First-principles data

Ir(C2H4) adsorbed on Ir(111) precovered with 3.9 CO per nm², 1.03 nm² cell by rev-vdW-DF2 -> shortest bond from adsorbate Ir to surface Ir 2.45 Å, longest Ir-C bond length within the adsorbate 2.12 Å, C-H bond length within the adsorbate 1.09 Å, C-C bond length within the adsorbate 1.43 Å